Calculated properties

Within DFT-r2SCAN, rhombohedral AlGa5N6 in R3 is found to have a hole effective mass mh* harmonically averaged over directions of 0.498 m_e, a G_Hill of 116.9 GPa, a Hill-averaged Young's modulus of 293.5 GPa, a single-crystal elastic constant C11 of 369.7 GPa and a single-crystal elastic constant C12 of 133.7 GPa. tetragonal B2GaN4Sc in P-42m (uniaxial strain ∥ [110]: +1.6%, transverse dimensions constant) was studied in DFT-PBE, where its hole effective mass mh* harmonically averaged over directions equals 1.276 m_e.